Calculated properties

## RhCuGa2 in Fm-3m
r2SCAN meta-GGA results
enthalpy of formation: -0.33 eV per atom

## Li4Ni3Fe3W2O16 in Cm
r²SCAN+U results
enthalpy of formation: -1.85 eV per atom

## černýite (Cu2CdSnS4)
r2SCAN meta-GGA results
enthalpy of formation: -0.53 eV per atom

## ThCu4Zn2 in I4/mmm
r2SCAN meta-GGA results
enthalpy of formation: -0.22 eV per atom

## Yb3AlO in Pm-3m
r2SCAN meta-GGA results
enthalpy of formation: -1.49 eV per atom

## Pb2HfTiO6 in I4mm
r²SCAN+U results
enthalpy of formation: -2.69 eV per atom

## Ba2PdSi in R3m
r²SCAN+rVV10 results
enthalpy of formation: -0.58 eV per atom

## Be8PbSn7As12P4 in P1
r²SCANh results
enthalpy of formation: -0.25 eV per atom

## Cu2GeTeSe2 in Imm2
r2SCAN meta-GGA results
enthalpy of formation: -0.24 eV per atom

## URuGa in P-62m
DFT (PBEsol) results
enthalpy of formation: -0.26 eV per atom

## Mg2GeSiN4 in Pmn21
r2SCAN meta-GGA results
enthalpy of formation: -1.00 eV per atom

## GaAl3N4 in Pm
r2SCAN meta-GGA results
enthalpy of formation: -1.38 eV per atom